Simulation summary

Mg₅Rh₆Bi, thin (010)-oriented layer, ~13 Å slab cut parallel to {110} of the cubic parent structure, with Li occupying the outermost Mg sites | PBEsol | mean NN distance 2.618 angstrom | thickness d from the bottommost to the topmost atom 11.32 angstrom | nearest-neighbour distance from a substitution site to the rest of the slab 2.593 angstrom